Calculated properties

According to AMSET without the carriers' screening of phonons (r2SCAN's bands fitted to HSE06's, with spin-orbit coupling), Ba4TiO6 [R-3c] has a Fröhlich scattering fraction for holes in the impurity-free crystal at 900 K of 99 %, a thermoelectric power factor (PF) anisotropy ratio, best/worst axis, with hole doping optimized for the best axis (AMSET, T = 900 K) of 2.4, a (S²σ)_max for hole doping along the highest-PF axis (AMSET, T = 900 K) of 1.6 μW/(cm K²), a hole conductivity σ_p from AMSET (10¹⁹ holes/cm³, 900 K) of 1 S/cm and a μ_p from AMSET at 900 K and 10¹⁹ holes/cm³ of 0.0 cm²/Vs.
At the r2SCAN+U level, beta-FeMoO4 [C2/m] shows a theoretical E_P at the smallest direct gap of 0.01 eV, a theoretical optical absorption edge minus bandgap of 0.29 eV, an optical birefringence at 589 nm of 0.167 and an optical constant n at 589 nm of 2.48.